Calculated properties

Calculations on the band of the Si-O stretch of O bonded to Mo and Si (mixed with the Mo-O stretch of O bonded to Mo and Si; bend of GeH bonded to three Si; one mode per cell) at the reacting site after the step O-H* + MoO2Cl2 → O-MoO2Cl* + HCl on Si0.5Ge0.5(100), with OH on each dimer's Si and H on its Ge, on alternate sides of the row (1.2 nm² cell) with r²SCAN+rVV10 (remark: one random arrangement of the alloy; the product may have lower forms) yield a harmonic vibrational wavenumber ν̃ of 517 cm^-1.

Calculations on an ordered monolayer of C6H6O (R-OH → RO* + H*, R = phenyl, H* on a surface anion) on clean rutile GeO2 (110) surface (4.2 molecules per nm², 3 per cell) with rev-vdW-DF2 (remark: sensitive to the slab's thickness; protons moved, so the layer isn't quite the equation's product) yield an average number of bonds formed with the substrate of 1 per molecule and an average adsorbate–substrate bond length d(O–Ge) of 1.99 Å.

Calculations on Re migration by the vacancy mechanism in RuAl (Pm-3m) (on Al's site, paired with a vacancy of Al) with DFT (r2SCAN) yield a net Bader charge of the Re atom in the transition state of 0.36 e, a Re magnetic moment at the saddle point of 0 μB, a V_rel (saddle point) of 3.6 Å3 and a shortest Re-Ru interatomic distance at the saddle point of 2.32 Å.

Calculations on a reaction intermediate of ScCl3 + BBr3 → ScBrCl2 + BBr2Cl (ligand exchange, gas phase) (singlet, with both the old and the new bonds, off the path) with ωB97X-D3(BJ) yield a Sc–Cl distance (bond broken in the reaction) of 2.73 Å, a MBO(Sc–Cl) for the bond broken during the reaction of 0.33, a B–Br distance (bond broken in the reaction) of 2.08 Å, a MBO(B–Br) for the bond broken during the reaction of 0.91, a Sc-Br bond distance (bond that forms during the reaction) of 2.67 Å and a Sc-Br Mayer bond order (bond formed by the reaction) of 0.52.

Calculations on the Si–N bond-breaking reaction between HF and SiF3-N(SiH3)2 (silicon nitride in the cluster approximation) under aqueous conditions (1 further explicit water, etchant at 1 mol/L, associative path) with ωB97M-V/C-PCM//B3LYP-D4 (remark: this method missed its lab check) yield a Gibbs energy of the third reaction intermediate (adduct) minus the summed Gibbs energies of the individual reactants at 25 °C of -7.9 kJ/mol and a product-complex free energy at 25 °C, referenced to the free reactants of -29.8 kJ/mol.

Calculations on a Zn atom (bonded to 5 O; 3.12 Å from the defect) at an O vacancy holding one H (charge +1; as H on metal; the missing O was bonded to 4 In; nearest metals In at 2.1 Å, In at 2.2 Å, In at 2.4 Å, In at 2.7 Å and Zn at 3.0 Å) in amorphous In-Ga-Zn oxide (In:Ga:Zn = 2:1:3) with HSE06 on r²SCAN geometries (remark: such values missed their lab check; a learned potential made the glass) yield a ⁶⁷Zn quadrupolar coupling constant C_Q of 9.1 MHz.

Calculations on the oxidative addition reaction IrCl(CO)2 + CH4 → IrH(CH3)Cl(CO)2 in the gas phase with ωB97X-D3(BJ) yield an entropy of activation at 298 K with respect to the free reactants (singlet channel, 1 bar standard state) of -137.4 J/(mol K) and a zero-point energy correction to the activation enthalpy from separated reactants (singlet pathway) of -2.5 kJ/mol.

With RPBE ΔSCF on r²SCAN+rVV10 geometries, we obtain for an N atom (bonded to 2 C and Si, and to Al of the surface) of intact adsorbed SiH3(NMe2) on bare Al(111) (coverage 0.91 per nm²) (remark: not checked against measurements) a core-level N 1s binding-energy shift (relative to N bonded to 2 C and Si in gaseous SiH3(NMe2), after adding the adsorbate-free surface's work function) of -0.16 eV.

Calculations on a C atom (in C11H10Co2O5; bonded to O and Co, and to 3 W of the surface; one of 3 alike) of the adsorbed product of the step CCTBA → CO* + C11H10Co2O5* (CCTBA dissociates at its Co-C bond) on bare (110)-oriented tungsten surface (coverage 0.88 per nm²) with r²SCAN+rVV10 (remark: the product may have lower forms) yield a d(C–O) of 1.27 Å, a d(C–Co) of 1.86 Å, a distance from C to the nearest surface W atom of 2.20 Å, a longest C–W bond length to the surface of 2.47 Å and a z − z(top heavy atom of the adsorbate-free surface) of 1.7 Å.

With transition-state theory on HSE06-D3(BJ)//r²SCAN+rVV10, we obtain for the etch step (*N)2(*NH)SiF + HF(g) → (*N)(*NH)SiF2 + *NH (HF breaking the Si-N back bond (to *N)) on amorphous Si3N4 surface with 4.3 F/nm² and 4.3 NH/nm² (at the Si that starts bonded to F at 1.59, N at 1.69, N at 1.80 and N at 1.84 Å, whose 1.80 Å bond breaks, 1.16 nm² cell) (remark: r2SCAN+rVV10 missed its lab check on barriers; its edge-sharing tetrahedra may be unusually reactive; one patch of a glass that a learned potential made; one site of one small amorphous model; the surface is metastable, as it has a lower form) a base-10 logarithm of the reaction rate in s⁻¹ per unoccupied site, starting from the gaseous reactant at 1 Torr and 25 °C of -11.5, a base-10 logarithm of the reaction rate in s⁻¹ per unoccupied site, starting from the gaseous reactant at 1 Torr and 250 °C of -5.7, a base-10 logarithm of the reaction rate in s⁻¹ per unoccupied site, starting from the gaseous reactant at 1 Torr and 600 °C of -2.5, a log10(k/s⁻¹) for barrier crossing from the adsorbed state at 25 °C of -9.0, a log10(k/s⁻¹) for barrier crossing from the adsorbed state at 250 °C of -0.1 and a log10(k/s⁻¹) for barrier crossing from the adsorbed state at 600 °C of 4.6.

With DD-r²SCAN, we obtain for zinc at the hafnium position in ZrHfO4 (Pc) (net spin 0 μB at charge 0 and 1 μB at charge -1) (remark: a lower electronic state was found; one charge is never the lowest (negative U); the host also self-traps holes; such values missed their lab check) a vertical photoionization energy for hole emission from charge state 0 of 6.23 eV.

Calculations on an S vacancy with added 2 F near the interface of amorphous HfO2 on monolayer WS2 (1.5 Å into the monolayer WS2 from interface 1) with r²SCAN+rVV10 (remark: one site in one model; includes a wider rearrangement of the stack; not checked against measurements) yield an E_pass with F2 molecules, E_F at midgap of monolayer WS2, negative means exothermic of -6.23 eV and a passivation reaction energy (negative if exothermic) from 2 HF, releasing H2 (Fermi level at mid-gap of monolayer WS2) of -0.60 eV.